- amorphous In-Ga-Zn-O (In:Ga:Zn = 5:1:3), Zn atom (bonded to 4 O; 3.63 Å from the defect) at interstitial H (charge -1; as H on metal; nearest metals In at 1.8 Å, In at 2.0 Å, Zn at 2.5 Å, Zn at 2.7 Å and In at 2.9 Å): LAK on r2SCAN geometries (remark: such values missed their lab check; a learned potential made the glass; usually not the lowest form at this charge) nuclear quadrupole coupling constant C_Q of ⁶⁷Zn 21.9 MHz
- amorphous Ga-Zn oxide (Ga:Zn = 1:5), Zn atom (bonded to 4 O at 1.94 to 2.01 Å), defect-free, quenched sample 3: LAK on r2SCAN geometries (remark: such values missed their lab check; a learned potential made the glass) nuclear quadrupole coupling constant C_Q of ⁶⁷Zn -9.5 MHz
- amorphous In-Zn oxide (In:Zn = 1:3), Zn atom (neighbours O at 1.97, 1.99 and 2.03 Å; H at 1.59 Å; nearest metal Zn at 2.75 Å; 1.59 Å from the defect) at an O vacancy with one H 3.9 Å away (charge -1; as H on metal; the missing O was bonded to 1 In and 3 Zn; the metals nearest to the vacant site are Zn at 1.5 Å, Zn at 1.7 Å, Zn at 1.8 Å, Zn at 2.6 Å and Zn at 2.9 Å): HSE06 on r2SCAN geometries (remark: such values missed their lab check; a learned potential made the glass; metals trap two of the electrons, and in HSE06 such forms are almost never as stable as charge +1) nuclear quadrupole coupling constant C_Q of ⁶⁷Zn -24.2 MHz, EFG asymmetry parameter η 0.15
- amorphous In-Ga-Zn-O (In:Ga:Zn = 1:3:6), Zn atom (neighbours O at 1.84, 1.85 and 1.96 Å; nearest metal Zn at 2.96 Å; 2.01 Å from the defect) at an O vacancy (charge +2; the missing O was bonded to 1 Ga and 3 Zn; nearest metals Zn at 2.0 Å, Zn at 2.0 Å, Ga at 2.2 Å, Zn at 2.8 Å and Ga at 3.0 Å): HSE06 on r2SCAN geometries (remark: such values missed their lab check; a learned potential made the glass; includes a lasting rearrangement of the glass) nuclear quadrupole coupling constant C_Q of ⁶⁷Zn 55.2 MHz, EFG asymmetry parameter η 0.56
- amorphous In-Ga-Zn-O (In:Ga:Zn = 2:1:2), Zn atom (bonded to 4 O; 3.26 Å from the defect) at interstitial H (charge -1; as H on metal; nearest metals In at 1.8 Å, In at 2.0 Å, Zn at 2.4 Å, Zn at 2.7 Å and In at 3.2 Å): HSE06 on r2SCAN geometries (remark: such values missed their lab check; a learned potential made the glass; usually not the lowest form at this charge) nuclear quadrupole coupling constant C_Q of ⁶⁷Zn -10.3 MHz
- amorphous In-Ga-Zn-O (In:Ga:Zn = 2:1:3), Zn atom (bonded to 5 O; 3.18 Å from the defect) at an O vacancy holding one H (charge +1; as H on metal; the missing O was bonded to 2 In and 1 Ga; nearest metals In at 2.1 Å, In at 2.3 Å, Ga at 2.7 Å, Zn at 3.0 Å and Ga at 3.2 Å): LAK on r2SCAN geometries (remark: such values missed their lab check; a learned potential made the glass; includes a lasting rearrangement of the glass) nuclear quadrupole coupling constant C_Q of ⁶⁷Zn 25.5 MHz
- amorphous In-Ga-Zn-O (In:Ga:Zn = 5:1:6), Zn atom (bonded to 3 O; to 4 O without the defect; 1.52 Å from the defect) at an O vacancy (charge 0; the missing O was bonded to 4 Zn; nearest metals Zn at 1.5 Å, Zn at 1.6 Å, Zn at 1.7 Å, Zn at 2.9 Å and Zn at 3.2 Å): HSE06 on r2SCAN geometries (remark: such values missed their lab check; a learned potential made the glass; the sign means little, as η is near 1) nuclear quadrupole coupling constant C_Q of ⁶⁷Zn -9.7 MHz
- amorphous InGaZnO4, Zn atom (with a share of the trapped electrons; neighbours O at 2.03, 2.04 and 2.07 Å; nearest metal In at 2.64 Å; 5.49 Å from the defect) at interstitial H (charge -1; as a hydroxyl; nearest metals Ga at 2.6 Å, Ga at 2.7 Å, In at 2.9 Å, Ga at 3.0 Å and Ga at 3.4 Å): LAK on r2SCAN geometries (remark: such values missed their lab check; a learned potential made the glass; metals trap two of the electrons, and in HSE06 such forms are almost never as stable as charge +1; includes a lasting rearrangement of the glass) nuclear quadrupole coupling constant C_Q of ⁶⁷Zn 20.6 MHz, EFG asymmetry parameter η 0.47
- amorphous In-Ga-Zn-O (In:Ga:Zn = 3:2:1), Zn atom (bonded to 5 O; 2.64 Å from the defect) at an O vacancy holding one H (charge -1; as H on metal; the missing O was bonded to 1 In, 2 Ga and 1 Zn; nearest metals Ga at 1.8 Å, In at 1.9 Å, Ga at 2.3 Å, Zn at 2.3 Å and Ga at 3.5 Å): LAK on r2SCAN geometries (remark: such values missed their lab check; a learned potential made the glass; metals trap two of the electrons, and in HSE06 such forms are almost never as stable as charge +1) nuclear quadrupole coupling constant C_Q of ⁶⁷Zn 13.5 MHz
- amorphous In-Zn-O with In:Zn = 1:5, Zn atom (bonded to 4 O; 3.72 Å from the defect) at interstitial H (charge -1; as a hydroxyl; nearest metals Zn at 2.3 Å, Zn at 2.3 Å, Zn at 2.5 Å, Zn at 2.5 Å and In at 2.6 Å): HSE06 on r2SCAN geometries (remark: such values missed their lab check; a learned potential made the glass; it may ionize in a larger cell; metals trap two of the electrons, and in HSE06 such forms are almost never as stable as charge +1) nuclear quadrupole coupling constant C_Q of ⁶⁷Zn 22.5 MHz
- amorphous In-Zn-O with In:Zn = 1:2, Zn atom (neighbours O at 1.95, 1.96 and 2.02 Å; H at 1.62 Å; nearest metal Zn at 2.65 Å; 1.62 Å from the defect) at an O vacancy holding one H (charge -1; as H on metal; the missing O was bonded to 3 Zn; nearest metals Zn at 1.7 Å, Zn at 1.7 Å, Zn at 2.8 Å, Zn at 3.1 Å and In at 3.1 Å): r²SCAN (remark: such values missed their lab check; a learned potential made the glass; it may ionize in a larger cell; metals trap two of the electrons, and in HSE06 such forms are almost never as stable as charge +1; includes a lasting rearrangement of the glass) nuclear quadrupole coupling constant C_Q of ⁶⁷Zn 18.6 MHz, EFG asymmetry parameter η 0.79
- amorphous In-Ga-Zn-O (In:Ga:Zn = 1:3:2), Zn atom (bonded to 4 O at 1.89 to 1.98 Å), defect-free, quenched sample 6: r2SCAN with semicore states (remark: such values missed their lab check; a learned potential made the glass) nuclear quadrupole coupling constant C_Q of ⁶⁷Zn 22.8 MHz
- amorphous In-Ga-Zn-O (In:Ga:Zn = 10:1:1), Zn atom (bonded to 4 O and 1 H; to 4 O without the defect; 2.16 Å from the defect) at interstitial H (charge -1; as H on metal; nearest metals In at 1.8 Å, Zn at 2.2 Å, In at 2.8 Å, In at 3.2 Å and In at 3.2 Å): LAK on r2SCAN geometries (remark: such values missed their lab check; a learned potential made the glass; usually not the lowest form at this charge; includes a lasting rearrangement of the glass) nuclear quadrupole coupling constant C_Q of ⁶⁷Zn -17.9 MHz
- amorphous In-Ga-Zn-O (In:Ga:Zn = 2:3:1), Zn atom (bonded to 4 O; to 5 O without the defect; 3.92 Å from the defect) at interstitial H (charge -1; as H on metal; nearest metals Ga at 1.9 Å, In at 1.9 Å, Ga at 3.0 Å, Ga at 3.2 Å and Ga at 3.3 Å): r²SCAN (remark: such values missed their lab check; a learned potential made the glass; usually not the lowest form at this charge) nuclear quadrupole coupling constant C_Q of ⁶⁷Zn -23.3 MHz, EFG asymmetry parameter η 0.34
- amorphous In-Zn-O with In:Zn = 2:1, Zn atom (bonded to 4 O; 2.95 Å from the defect) at interstitial H (charge +1; as a hydroxyl; nearest metals Zn at 2.4 Å, Zn at 2.5 Å, Zn at 2.5 Å, In at 2.8 Å and Zn at 2.9 Å): LAK on r2SCAN geometries (remark: such values missed their lab check; a learned potential made the glass) nuclear quadrupole coupling constant C_Q of ⁶⁷Zn 26.5 MHz
- amorphous In-Ga-Zn oxide (In:Ga:Zn = 3:1:1), Zn atom (bonded to 5 O; to 4 O without the defect; 3.76 Å from the defect) at an O vacancy holding one H (charge -1; as H on metal; the missing O was bonded to 2 In and 2 Zn; nearest metals Zn at 1.8 Å, Zn at 1.9 Å, In at 2.1 Å, In at 2.6 Å and Zn at 3.7 Å): LAK on r2SCAN geometries (remark: such values missed their lab check; a learned potential made the glass; it may ionize in a larger cell; metals trap two of the electrons, and in HSE06 such forms are almost never as stable as charge +1; the sign means little, as η is near 1) nuclear quadrupole coupling constant C_Q of ⁶⁷Zn 17.6 MHz
- amorphous In-Ga-Zn-O (In:Ga:Zn = 1:2:1), Zn atom (neighbours O at 1.88, 1.90, 1.94 and 2.20 Å; nearest metal Ga at 2.83 Å; 3.06 Å from the defect) at interstitial H (charge +1; as a hydroxyl; nearest metals Ga at 2.4 Å, Ga at 2.8 Å, Ga at 2.8 Å, Zn at 2.8 Å and Ga at 2.9 Å): HSE06 on r2SCAN geometries (remark: such values missed their lab check; a learned potential made the glass; includes a lasting rearrangement of the glass) nuclear quadrupole coupling constant C_Q of ⁶⁷Zn 38.2 MHz, EFG asymmetry parameter η 0.67
- amorphous In-Zn-O with In:Zn = 1:1, Zn atom (bonded to 4 O; 3.09 Å from the defect) at an O vacancy holding one H (charge -1; as H on metal; the missing O was bonded to 1 In and 2 Zn; nearest metals Zn at 1.7 Å, In at 1.9 Å, Zn at 2.0 Å, Zn at 3.1 Å and Zn at 3.4 Å): HSE06 on r2SCAN geometries (remark: such values missed their lab check; a learned potential made the glass; it may ionize in a larger cell; metals trap two of the electrons, and in HSE06 such forms are almost never as stable as charge +1) nuclear quadrupole coupling constant C_Q of ⁶⁷Zn -31.6 MHz
- amorphous Ga-Zn-O with Ga:Zn = 1:1, Zn atom (bonded to 5 O; to 4 O without the defect; 2.50 Å from the defect) at interstitial H (charge +1; as a hydroxyl; nearest metals Zn at 2.5 Å, Ga at 2.5 Å, Zn at 2.5 Å, Zn at 2.6 Å and Ga at 2.8 Å): HSE06 on r2SCAN geometries (remark: such values missed their lab check; a learned potential made the glass; includes a lasting rearrangement of the glass) nuclear quadrupole coupling constant C_Q of ⁶⁷Zn -15.6 MHz
- amorphous In-Zn-O with In:Zn = 5:1, Zn atom (bonded to 4 O; 3.46 Å from the defect) at interstitial H (charge -1; as H on metal; nearest metals In at 1.8 Å, In at 1.9 Å, Zn at 2.2 Å, Zn at 3.5 Å and In at 3.5 Å): HSE06 on r2SCAN geometries (remark: such values missed their lab check; a learned potential made the glass; usually not the lowest form at this charge) nuclear quadrupole coupling constant C_Q of ⁶⁷Zn -17.4 MHz
- amorphous Ga-Zn oxide (Ga:Zn = 1:2), Zn atom (bonded to 4 O at 1.88 to 2.40 Å), defect-free, quenched sample 4: r2SCAN with semicore states (remark: such values missed their lab check; a learned potential made the glass) nuclear quadrupole coupling constant C_Q of ⁶⁷Zn 49.5 MHz
- amorphous Ga-Zn-O with Ga:Zn = 5:1, Zn atom (bonded to 4 O at 1.89 to 2.02 Å), defect-free, quenched sample 5: LAK on r2SCAN geometries (remark: such values missed their lab check; a learned potential made the glass) nuclear quadrupole coupling constant C_Q of ⁶⁷Zn 18.4 MHz
- amorphous Ga-Zn oxide (Ga:Zn = 2:1), Zn atom (bonded to 3 O; to 4 O without the defect; 2.46 Å from the defect) at an O vacancy holding one H (charge +1; as H on metal; the missing O was bonded to 2 Ga and 2 Zn; nearest metals Ga at 1.7 Å, Ga at 2.2 Å, Zn at 2.5 Å, Zn at 2.5 Å and Zn at 2.9 Å): HSE06 on r2SCAN geometries (remark: such values missed their lab check; a learned potential made the glass) nuclear quadrupole coupling constant C_Q of ⁶⁷Zn 54.8 MHz
- amorphous In-Ga-Zn-O (In:Ga:Zn = 1:1:4), Zn atom (bonded to 5 O at 1.98 to 2.34 Å), defect-free, quenched sample 5: LAK on r2SCAN geometries (remark: such values missed their lab check; a learned potential made the glass) nuclear quadrupole coupling constant C_Q of ⁶⁷Zn 29.6 MHz
- amorphous In-Ga-Zn-O (In:Ga:Zn = 1:1:2), Zn atom (bonded to 4 O; 3.97 Å from the defect) at interstitial H (charge -1; as a hydroxyl; nearest metals Zn at 2.5 Å, Ga at 2.5 Å, Zn at 2.6 Å, Ga at 2.7 Å and Zn at 2.8 Å): HSE06 on r2SCAN geometries (remark: such values missed their lab check; a learned potential made the glass; metals trap two of the electrons, and in HSE06 such forms are almost never as stable as charge +1; includes a lasting rearrangement of the glass) nuclear quadrupole coupling constant C_Q of ⁶⁷Zn 13.1 MHz